DFT results

compound & system & method & remark & density of states at the Fermi level in cation plane 1 [per eV per cation] & density of states at the Fermi level in cation plane 2 [per eV per cation] & density of states at the Fermi level in cation plane 3 [per eV per cation] & density of states at the Fermi level in cation plane 4 [per eV per cation] & density of states at the Fermi level in cation plane 5 [per eV per cation] & density of states at the Fermi level in cation plane 6 [per eV per cation] \\
\hline
zero-bias MIM junction of FE Hf$_{0.5}$Zr$_{0.5}$O$_2$(001) (Pca2_1) with Mo(110) on both sides & 8 cation planes thick, ordered alloy, bcc Mo strained to fit the film, abrupt single-domain model, polarization counted from cubic fluorite, with Ta in place of the metal of the electrode's first plane at its top interface, polarized away from the top interface, planes counted from the interface that the polarization points away from & r²SCAN+rVV10 & not checked against measurements & 0.12 & 0.0088 & 0.00048 & 4.7e-05 & 5e-05 & 0.00062 \\